Crystal  Symmetry  Case  Theory  Remark  Result
InAlPAs  Pmm2  +2% uniaxial strain along [100], other dimensions held  PBE  -  directionally averaged hole effective mass (harmonic mean) 0.179 mₑ
zinc cadmium indium selenide (ZnCdIn₄Se₈)  C2  -  PBE  doubtful  directionally averaged hole effective mass (harmonic mean) 0.259 mₑ
PF₅  P6₃/mmc  sheared by +2.25% between the [1-100] and [0001] axes  PBEsol+D3(BJ)  doubtful  directionally averaged hole effective mass (harmonic mean) 7.345 mₑ
Mg5ZnO6  P31m  +0.75% shear strain between [11-20] and [0001]  PBEsol  -  directionally averaged hole effective mass (harmonic mean) 1.001 mₑ
CuP₂SbSe₆  C2  -  r²SCAN+rVV10  -  directionally averaged hole effective mass (harmonic mean) 0.639 mₑ
La₃Si₂N₃O₄  Immm  ε_biax = +0.75% in the (001) plane  revTPSS  -  directionally averaged hole effective mass (harmonic mean) 0.925 mₑ
La2YScO6  P3m1  -  PBE  -  directionally averaged hole effective mass (harmonic mean) 4.103 mₑ
Janus SnSSe  P3m1  -  PBE+D3(BJ)  -  directionally averaged hole effective mass (harmonic mean) 0.697 mₑ
LaYAl2O6  P4/mmm  -  PBE  doubtful  directionally averaged hole effective mass (harmonic mean) 0.865 mₑ
Ge₅SnN₈  R-3m  -  PBEsol  doubtful  directionally averaged hole effective mass (harmonic mean) 0.813 mₑ
ferroelectric orthorhombic HfO₂  -  +3% equibiaxial strain in (001), other strain components zero  PBEsol  -  directionally averaged hole effective mass (harmonic mean) 1.950 mₑ; total energy per atom referenced to zero strain 29.54 meV/atom; mean in-plane normal stress in the tension-positive convention 13.01 GPa
rhombohedral Al4C3  R-3m  +2.4% uniaxial strain along [1-100]  PBE  -  directionally averaged hole effective mass (harmonic mean) 0.679 mₑ; total energy per atom referenced to zero strain 5.492 meV/atom; axial stress under uniaxial loading (tensile positive) 6.239 GPa